At the transition-state theory on PBE0-D3(BJ) with Lindemann falloff level, the gas-phase reaction Al(C2H5)Br2 → AlHBr2 + C2H4 (remark: the same calculation in ωB97M-V missed its lab check on main-group rates) shows a log10(k/s⁻¹) at 300 °C and 100 Pa N2 of -1.0.
At the LAK + defect scattering theory level, a substitutional bromine dopant (Br_Rh) in rhodium (Rh) in Fm-3m shows a specific residual resistivity (dilute limit) of 4.28 μΩ cm per at.%.
According to r2SCAN+rVV10, a freestanding (11-20)-oriented α-Al2O3 (corundum structure, R-3c) film 6 cation layers thick (Miller indices referred to a 4.8 × 4.8 × 13.0 Å cell, 2 NH3 adsorbed per 36 Å² surface cell on each side) (remark: not checked against measurements) has a surface energy σ (mean of both faces, relative to the crystal and free NH3 at 0 K) of 0.95 J m⁻², a formation energy from bulk corundum (α, R-3c) and free NH3 molecules at 0 K of 175.3 meV per cation and a reaction energy per NH3 taken up by the bare film (negative if exothermic) of -1.759 eV.
According to ωB97X-D3(BJ), gaseous SiCl3(NH3) (name: amminetrichlorosilicon) has a largest Cl–Si–N bond angle of 163 degrees.
According to CCSD(T)//PBE0-D3(BJ), gaseous WOF4 (at 10 Pa with 100 Pa N2 as the bath gas) (remark: not checked against measurements) has a log10 f_monomer at equilibrium, formula-unit basis, 100 °C of 0.0, a log10 f_monomer at equilibrium, formula-unit basis, 200 °C of 0.0, a log10 f_monomer at equilibrium, formula-unit basis, 300 °C of 0.0 and a log10 f_monomer at equilibrium, formula-unit basis, 400 °C of 0.0.
According to r2SCAN, the W-doped (20-21)[1-210] symmetric tilt grain boundary in hcp Ru (sitting substitutionally on Ru positions, solute excess counted as 1.39 solute atoms per nm²) has a shortest W–Ru interatomic distance of 2.68 Å, a net Bader charge of the W solute atom of 0.89 e and an increase in normal expansion over the pure, solute-free grain boundary of 0.02 Å.
According to r2SCAN+rVV10, planar-constrained hexagonal h-ZnO with 4.17% of the cations replaced by Be (σ = 0, single SQS configuration, Zn46Be2O48) (remark: not checked against measurements) has a lattice parameter a of 3.376 Å and a unit-cell parameter c of 4.478 Å.
According to detailed balance with unit sticking on optB88-vdW//rev-vdW-DF2, CH3CH(CH3)NCH2 adsorbed on Al/Ni-terminated NiAl(110) (remark: the same calculation in rev-vdW-DF2 missed its lab check on binding energies) has a log₁₀ of the desorption rate coefficient in s⁻¹ at 200 °C of 5.1, a log₁₀ of the desorption rate coefficient in s⁻¹ at 300 °C of 7.3 and a log₁₀ of the desorption rate coefficient in s⁻¹ at 400 °C of 8.9.
At the HSE06 level, an O vacancy in a stack of monoclinic HfO2(001) between Ti3AlC(001) electrodes (2.0 Å from the electrode's outer plane at interface 1, at a site bonded to 2 Hf + 1 Ti, 7.5×10¹³ per cm²) (remark: one site in one model; includes a false magnetism of the electrode; only its sign was checked against measurements) shows a shift in electron barrier height (positive if the EWF increases) of 0.17 eV.
According to LDA on r2SCAN+rVV10 geometries, a free-standing (111) slab of polar orthorhombic (Pca21) HfO2 with 5 cation layers (c-axis polarization, 1 H2O added to each side of the slab, in-plane cell area 45 Å²) (remark: not checked against measurements) has an energy of the parent bulk crystal relative to the bulk monoclinic (P21/c) phase of 48.6 meV per cation.
According to optB88-vdW on rev-vdW-DF2 geometries, an ordered monolayer of the phosphonic acid C18H39O3P (R-PO(OH)2 → RPO3H* + ½ H2, R = octadecyl) on pristine (111) facet of Cu (4.55 molecules/nm², 1 per cell) (remark: not checked against measurements; noisy by about 0.05 eV) has a substrate work function before coating of 5.08 eV.
At the RPBE at r2SCAN's lattice level, Cd on Ga's site next to interstitial H in zinc-blende GaP in F-43m (charge 0, C3v symmetry, local vibrational mode: the highest of 4, mainly a stretch of P-H) shows a harmonic vibrational frequency (64-site supercell, single k-point) of 2506 cm⁻¹.
According to r2SCAN+rVV10, a shorted capacitor of tetragonal (P4mm) PbTiO3 (001) between SrO-ended SrRuO3(001) electrodes (21 cation planes thick, ending in TiO2, cubic perovskite SrRuO3 strained to fit the film, abrupt single-domain model, planes counted from the interface that the polarization points away from) (remark: not checked against measurements) has an out-of-plane polar cation–anion displacement in cation layer 1 of 0.21 Å, an out-of-plane polar cation–anion displacement in cation layer 2 of 0.22 Å, an out-of-plane polar cation–anion displacement in cation layer 3 of 0.19 Å, an out-of-plane polar cation–anion displacement in cation layer 4 of 0.23 Å, an out-of-plane polar cation–anion displacement in cation layer 5 of 0.19 Å and an out-of-plane polar cation–anion displacement in cation layer 6 of 0.23 Å.
According to PBEsol on rescaled r2SCAN geometries, a self-supporting film (orientation (010), thickness 1.84 nm) of nickel monosilicide (NiSi) in Pnma (11-atomic-layer slab, ordered F adsorption on the top side at a coverage of 3.5 × 10¹⁴ atoms/cm²) has a DOS(E_F) normalised by the number of atoms in the conductor of 0.337 states/(eV atom).
According to r2SCAN with semicore states, a Zn atom (bonded to 4 O at 1.88 to 2.13 Å) in reduced-density amorphous InGaZnO4 (ρ = 5.24 g cm⁻³) (non-defective cell, melt-quench realization 3) (remark: such values missed their lab check; a learned potential made the glass) has a nuclear quadrupole coupling constant C_Q of ⁶⁷Zn of -25.4 MHz.
According to PBEsol on r2SCAN geometries, one impact of a neutral 25 eV Ar atom on p(2×2) asymmetric-dimer model of clean Si(100) (incident perpendicular to a 0 K slab, targeted 0.1 Å from the uppermost Si atom, undeflected path passing 0.10 Å from a top Si atom and 1.82 Å from one 1.4 Å below the top, at the instant of peak force on the projectile) (remark: not checked against measurements; one trajectory, not a mean) has a PE vs. resting slab + distant projectile of 9.28 eV.
According to LAK on r2SCAN geometries, an In atom (neighbours O at 2.17, 2.23, 2.23, 2.25 and 2.29 Å; H at 1.86 Å; nearest metal In at 3.19 Å; 1.86 Å from the defect) at an O vacancy holding two H (charge 0; as two H on metals; the missing O was bonded to 4 In; nearest metals In at 2.1 Å, In at 2.2 Å, In at 2.6 Å, In at 2.6 Å and In at 3.5 Å) in amorphous In-Ga oxide (In:Ga = 2:1) (remark: such values missed their lab check, which had only other elements; a learned potential made the glass) has a QCC C_Q for In-115 of 132 MHz and a quadrupolar asymmetry parameter η_Q of 0.67.
According to transition-state theory on HSE06-D3(BJ)//r2SCAN+rVV10 with a ωB97M-V cluster correction, the reaction H* + H* → H2(g) (recombinative desorption) at the two atoms of one dimer (Ge-H and Sn-H) on H-passivated Ge(001)-(2×1) (2.56 nm² surface cell) (remark: r2SCAN+rVV10 missed its lab check on barriers; a higher saddle may lie on the way; the surface rearranged as it relaxed) has a common logarithm of the reaction rate constant over the barrier (s⁻¹) at T = 300 °C of -4.2, a common logarithm of the reaction rate constant over the barrier (s⁻¹) at T = 400 °C of -1.6 and a common logarithm of the reaction rate constant over the barrier (s⁻¹) at T = 500 °C of 0.4.
At the r2SCAN+rVV10 level, AlMeCl2 adsorbed on hydroxylated anatase TiO2(001), with 4.7 terminal OH per nm² (undissociated, 0.78 molecules/nm²) (remark: the real surface's reconstruction is left out) shows a slab deformation energy of 0.49 eV, an adsorbate deformation energy of 0.52 eV, an interaction energy between the distorted adsorbate and distorted surface of -2.92 eV and a non-local van der Waals contribution to the adsorption energy of -0.27 eV.
At the CCSD(T)//ωB97X-D3(BJ) level, dissociative ionization of gaseous RhOCl2 into RhOCl + Cl⁺ + 2 e⁻ by electron impact (remark: not checked against measurements; some of this molecule's thresholds have a large triples correction) shows a thermodynamic threshold energy at 0 K of 15.78 eV.
At the PBE0-D4//rev-vdW-DF2 level, gaseous MoCl5 in the saturated vapor over solid Mo2Cl10 (molecular crystal, space group Pnma, 4 formula units per primitive cell) (remark: the same calculation in rev-vdW-DF2 missed its lab check on differences between like compounds; melting and decomposition are ignored; the crystal's vibrations may need more k-points; the crystal's electronic state is unsure) shows a mole fraction at T(P_vap = 1 Torr) of 1.
At the r2SCAN level, Ni substituting for W at the Σ7 (321)[-111] symmetric tilt grain boundary in bcc W (coverage of 1 Ni per 0.38 nm² of grain boundary, strained in tension perpendicular to the boundary at 0 K without Poisson contraction, 60-site bicrystal supercell with a smallest lateral dimension of 5.5 Å and boundaries separated by 13 Å) (remark: not checked against measurements; too small to tell from the scatter between runs) shows a segregation-induced change in ideal GB tensile strength relative to the clean GB of -1.2 %.
At the ωB97M-V//ωB97X-D3(BJ) level, the GeH(OH)⁺ + H dissociation pathway of isolated GeH2(OH)⁺ (remark: not checked against measurements) shows an E_diss at 0 K of 3.27 eV.
At the RPBE level, off-center H on the Al site in Mo3Al in Pm-3n (remark: not checked against measurements) shows an E_f − E_f,min for H sites, Mo-rich limit bounded by zero native defect formation energy of 1.16 eV, an E_f − E_f,min for H sites, Al-rich limit bounded by zero native defect formation energy of 3.05 eV and a relative formation energy of H (most stable site = 0) at chemical potentials midway between the two limits of 2.10 eV.